Simulation summary

crystal, case, functional, remark, result
"V_O defect in amorphous In-Ga-Zn oxide, In/Ga/Zn = 1/1/2", mean over sites, HSE06 (relaxed in HSE06) + transition-state theory with r2SCAN prefactors, "a learned potential made the glass; not checked against measurements; leaves out hops that are too fast for the theory, which lowers the mean", "log10 of the vacancy hop rate (s⁻¹), lowest-barrier hop, charge state +2, 400 °C 8.0"
O_i in low-density a-InGaZnO₄ (ρ = 5.53 g/cm³), mean over sites, DD-PBE0 + transition-state theory with r2SCAN prefactors, a learned potential made the glass; not checked against measurements; it may sooner change its charge at some sites; a lower hop is often missed, "log10 ν for the lowest-barrier move of the extra oxide ion, ν in s⁻¹, q = -2, at 100 °C -1.0; log10 ν for the lowest-barrier move of the extra oxide ion, ν in s⁻¹, q = -2, at 250 °C 3.0; log10 ν for the lowest-barrier move of the extra oxide ion, ν in s⁻¹, q = -2, at 400 °C 5.2"
a-In-Ga-Zn-O (In:Ga:Zn = 1:3:2) containing an H_i defect, mean over sites, DD-PBE0 + transition-state theory with r2SCAN prefactors, "a learned potential made the glass; not checked against measurements; in r2SCAN it would probably ionise first at some sites; leaves out hops that are too fast for the theory, which lowers the mean", "common logarithm of the jump frequency in s⁻¹ for the lowest-barrier H migration step among metal cations, charge state -1, at 400 °C 6.7"